First-principles data

## Ag/Al(111) (single adatom, 3% biaxial compression)
r²SCAN+rVV10 results
shortest distance to an Al atom at the most stable adsorption site: 2.59 angstrom
adatom height at the lowest-energy site, relative to the outermost atom of the clean surface: 2.01 angstrom
Bader charge at the preferred adsorption site: -0.84 e
absolute value of the Hirshfeld-projected spin moment on the adatom, most stable site: 0.00 Bohr magnetons
hcp-site energy referenced to the fcc site: 0.008 eV